Calculated properties

Formula & Symmetry & Method & D$_{calc}$ [g/cc] & Formation energy ΔE$_{cp}$ relative to the most competing phases [meV atom⁻¹] & Cohesive energy [eV/atom] \\
\hline
orthorhombic lutetium hafnium oxide (Lu$_4$HfO$_8$) & Cmc2$_1$, orthorhombic & r2SCAN meta-GGA & 8.46 & 52 & 7.37 \\